Computed values

| Formula | Space group | System | Method | Remark | Result |
|---|---|---|---|---|---|
| SrMgAsO4F | C2/c | - | DFT-r2SCAN | - | mass per unit volume 4.318 g/cc; average nearest-neighbor distance 1.838 Å; cell parameter a 6.849 Å; b-axis lattice constant 9.181 Å; c-axis lattice parameter 7.153 Å; cell angle beta (conventional cell) 112.7 degrees |
| TaLiNa2S4 | P-42m, #111 | -2% uniaxial strain along [100] | DFT-r2SCAN | - | lowest optical-branch frequency at the BZ center (negative for an imaginary mode) 37.99 1/cm |
| PbSnNb10 | C2/m, #12 | -2.25% uniaxial strain along [100] | DFT-r2SCAN | - | cell parameter a 9.092 Å; b-axis lattice constant 7.045 Å; c-axis lattice parameter 7.321 Å; mass per unit volume 9.350 g/cc; average nearest-neighbor distance 2.861 Å; shortest bond length from Nb to its first coordination sphere 2.852 Å |
| SnGe3S8 | P1, #1 | - | rev-vdW-DF2 | - | enthalpy of formation -0.33 eV/atom |
| Al4Pt5AgLa2 | Cmmm, #65 | - | DFT-HSE06 | doubtful | density of states N(E) averaged over approximately EF ± 0.4 eV 0.389 states/eV per atom |
| Lu2N | I41/amd, #141 | - | PET-OMat-S (machine-learned potential) | - | enthalpy of formation -1.17 eV/atom |
| Pb3Si | Pmma | - | DFT-HSE06 | - | mean atomic volume 35.4 A^3/atom |
| Li5Se | P-62m, #189 | on the lattice of Ag5Se | DFT-r2SCAN | - | average nearest-neighbor distance 2.811 Å; mean distance between the lithium site and the 12 closest atoms 2.958 Å |